Computed values

With DFT (PBEsol), we obtain for Ge4Sn2STe5 (Cm) (remark: doubtful: the gap is so narrow that the bands may be inverted) an electron band mass of 0.25 m_0. With DFT (PBEsol), we obtain for Ca3PdAl3Ge2 (P-62m) a V/N of 20.0 Å^3/atom. With rVV10, we obtain for a neutral Se vacancy (next to 3 Mo) in Mo3ReS4Se4 (Pmm2) (24-atom cell) a near-Fermi-level density of states (DOS, window half-width ≈ 0.4 eV) of 0.371 states/eV per atom. Calculations on Ag2S3TeY2 (Cm, No. 8) with rSCAN yield a V/N of 23.6 Å^3/atom. Calculations on an isolated sheet of GeI2 (P-3m1, No. 164) (1 monolayer) with rev-vdW-DF2 yield a mean NN distance of 3.018 Å, a thickness d from the bottommost to the topmost atom of 3.532 Å and an a of 4.238 Å. With PET-OMat-S (machine-learned potential), we obtain for Cd3Zn2S5 (Imm2) a V/N of 23.6 Å^3/atom. With WC, we obtain for AlAuS2 (R-3m, No. 166) a reciprocal of the direction-averaged inverse hole effective mass of 0.614 m_0. With EV93, we obtain for Sn incorporated on the Zn sublattice (SnZn) (site 4 of 7) in MgO8Zn7 (R3m, No. 160) (sublattice concentration 1/21) a total magnetic moment per cell of 0.001 Bohr magnetons and a max. atomic spin moment ms of 0.000 Bohr magnetons. With HSE06 hybrid DFT, we obtain for a (110) film of ZrTiPd2 (about 13 Å thick (on the ordered crystal's own axes)) a near-Fermi-level density of states (DOS, window half-width ≈ 0.2 eV) of 0.672 states/eV per atom. With AM05, we obtain for Ag3O2 (R-3m, No. 166) a V/N of 15.5 Å^3/atom. With r2SCAN meta-GGA, we obtain for AlB2N2P(100) surface (I-4m2, No. 119) (8.9 Å thick layer) a mean NN distance of 1.695 Å, a z_max − z_min of the slab's atomic positions of 7.788 Å and a shortest nearest-neighbor distance of 1.484 Å. Calculations on a neutral As-on-In antisite (AsIn) in AsIn2La5 (I4/mcm, No. 140) (simulation box of 32 atoms) with DFT-LDA yield a near-Fermi-level density of states (DOS, window half-width ≈ 0.4 eV) of 0.997 states/eV per atom.